First-principles data

formula & symmetry & system & method & remark & result \\
\hline
Ca3W2N6 & I4/mmm & - & PBEsol & without LO-TO splitting & highest-frequency Γ mode without LO–TO splitting 923 cm⁻¹ \\
stannite copper cadmium tin sulfide & - & Mo incorporated on the Sn sublattice, 1 in 5 & PBEsol & - & substitution energy E_sub 0.8 eV \\
ErCoC & P4_2/mmc & - & MACE-MPA-0 (machine-learned potential) & - & volume per atom 15 Å³ per atom \\
MoIr5 & C2/m & - & N12 & doubtful: it includes the strain energy of another functional's geometry & enthalpy of formation -0.2 eV per atom \\
LaCu4In & F-43m & - & HSE06 & - & theoretical max. energy gap near E_F 0.425 eV; theoretical E_LUMO − E_HOMO 0.425 eV \\
LaHfSbO6 & P312 & - & SevenNet-l3i5 (machine-learned potential) & - & enthalpy of formation -2.8 eV per atom \\
V8Ru & I4/mmm & (101)-oriented surface, 8.4 Å film & HISS & - & theoretical bandgap 0.0 eV \\
Cr15Sb & Immm & close pair & PBEsol & - & density of states within about 0.4 eV of the Fermi energy 0.875 states/eV per atom; defect–defect interaction energy (negative if attractive) 0.862 eV \\
LaAuGa2Al4 & P4/mmm & Hg incorporated on the Ga sublattice, 1 in 8 & HSE06 & - & density of states within about 0.4 eV of the Fermi energy 0.197 states/eV per atom \\
FeWO4Cl & P4/nmm & freestanding sheet, 2 layers & HISS & not the ground state & electron effective mass m* 1.11 m_0 \\
FePd3Ni2 & P2/m & - & HSE06 & doubtful: it relaxed to a cell whose proportions differ from the given one's by over 8% & total magnetic moment per atom 1.0 μB per atom \\
Ag4Al3 & P1 & neutral vacant Ag site (site 4 of 4), 28-atom cell & PBEsol & - & density of states within about 0.4 eV of the Fermi energy 0.313 states/eV per atom \\